Calculated properties

monoclinic hafnium oxide (space group P2$_1$/c, no. 14), $\mathrm{Sn_{Hf}}$–$\mathrm{S_{O}}$ center, charge +1, spin 1/2, on the O site with 3 Hf at a mean 2.08 Å, about C1 symmetry, nucleus: Hf with 6 O at 2.03 to 2.23 Å and 1 S at 2.82 Å, 2.82 Å from the atom with the most spin; PBEsol on HSE06 geometries (remark: this charge is never the stable one; the isotropic part lacks core polarization); isotropic hyperfine coupling constant of ¹⁷⁷Hf 7.58 MHz; axial part (A∥ − A$_{iso}$)/2 of the ¹⁷⁷Hf hyperfine tensor 4.04 MHz
ordered Hf$_{0.5}$Zr$_{0.5}$O$_2$ (space group Pc, no. 7), $\mathrm{Y_{Zr}}$–$\mathrm{Y_{Zr}}$ center, polar orthorhombic phase, Hf and Zr in alternate (001) planes, charge -1, spin 1/2, about C1 symmetry, nucleus: Hf with 7 O at 2.09 to 2.25 Å, 2.1 Å from the atom with the most spin; r²SCAN on HSE06 geometries (remark: this charge is never the stable one; the isotropic part lacks core polarization); isotropic hyperfine coupling constant of ¹⁷⁷Hf -18.9 MHz; axial part (A∥ − A$_{iso}$)/2 of the ¹⁷⁷Hf hyperfine tensor -0.60 MHz